DFT results

crystal & symmetry & case & method & remark & result \\
\hline
bixbyite In2O3 & Ia-3 & Ca on In's site, charge +1, spin 1, on the In site with 6 O at a mean 2.18 Å, about Ci symmetry, nucleus: In with 6 O at 2.11 to 2.24 Å, 2.23 Å from the atom with the most spin, mean of 2 alike & DD-PBE0 on HSE06 geometries & a lower, rearranged state exists & quadrupole coupling eQVzz/h of ¹¹⁵In 178 MHz; net spin on the atom (in its Voronoi cell) -0.006 electrons \\
Na + Na system (two neutral atoms in free space) & - & lowest-lying state found, central collision (b = 0), energy in the centre-of-mass frame & scalar-relativistic ωB97M-V & not checked against measurements & distance of closest approach (at 1 eV) 1.837 Å; distance of closest approach (at 3 eV) 1.562 Å; distance of closest approach (at 10 eV) 1.264 Å; distance of closest approach (at 30 eV) 1.027 Å; distance of closest approach (at 100 eV) 0.782 Å; distance of closest approach (at 300 eV) 0.517 Å \\
one He atom on free-standing monolayer 1H-MoS2 with two neighbouring S vacancies in the upper face & - & - & RPBE-D3(0) on r2SCAN+rVV10 geometries & r2SCAN+rVV10 missed its lab check on the few such cases measured & adsorption energy (in its physisorption well on the upper side, negative if bound) -0.026 eV \\
TiN(001)/m-HfO2(010)/TiN(001) stack with 3.7 extra O atoms per nm² & - & added Mg atom (bonded to 5 O at 1.96 to 2.17 Å; 3.2 Å into the monoclinic HfO2(010) from the electrode's outer plane) at Mg on Hf's site (3.2 Å into the monoclinic HfO2(010) from the electrode's outer plane) in a stack & LAK ΔSCF on r2SCAN geometries & atoms' shifts narrowly missed their lab check; one small model of the interface; the oxide's binding energies are probably too high & core-level Mg 2p binding energy (from the Fermi level, calibrated to one measured line) 50.27 eV \\
GaInZnO4 & R3m & Ti-on-Zn substitution, ordered structure, charge state +2, phonon-carrier scattering neglected, directionally averaged & HSE06 (partly with r2SCAN force constants) + T-matrix and Boltzmann transport & the same calculation in r2SCAN missed its lab check on dopants that give free carriers; the defect's scattering is probably a little low; the real, disordered material conducts heat much less well & lattice thermal conductivity at 300 K (1e17 defects/cm³) 25.4 W/(m K); lattice thermal conductivity at 300 K (1e18 defects/cm³) 25.3 W/(m K); lattice thermal conductivity at 300 K (1e19 defects/cm³) 24.8 W/(m K); lattice thermal conductivity at 300 K (1e20 defects/cm³) 21.6 W/(m K); lattice thermal conductivity at 300 K (1e21 defects/cm³) 13.6 W/(m K) \\
gas-phase dissociation InHEt⁻ → InEt⁻ + H & - & - & ωB97M-V//ωB97X-D3(BJ) & not checked against measurements & dissociation energy at 0 K 2.60 eV \\
pristine Co(0001) & - & reaction Ru(tmm)(CO)3 → C7H5O3Ru* + H* (by C-H scission; Ru(tmm)(CO)3 = tricarbonyl(trimethylenemethane)ruthenium) at a full inhibitor layer of 3-hexyne (bound by hexyne → C6H9* + ½ H2; 3.4 per nm²), 1.47 nm² supercell & r2SCAN+rVV10 & not checked against measurements & reaction energy (from the separated reactants to the adsorbed products) 1.57 eV \\
ZnO in the P63mc structure containing 8.8×10²⁰ titanium impurities per cubic centimeter on 2.08% of the zinc lattice positions & - & periodic dopants in charge state q = 0, undoped lattice parameters from r2SCAN, w/o SOC & TASK on r2SCAN geometries & not checked against measurements & mean energy of the second-lowest majority-spin Ti d level in the conduction band (above the valence band edge) 4.77 eV; bottom of the second-lowest majority-spin Ti d level in the conduction band (above the valence band edge) 4.41 eV; top of the second-lowest majority-spin Ti d level in the conduction band (above the valence band edge) 5.32 eV; filling of the second-lowest majority-spin Ti d level in the conduction band 0.0 %; share on Ti of the second-lowest majority-spin Ti d level in the conduction band 53 % \\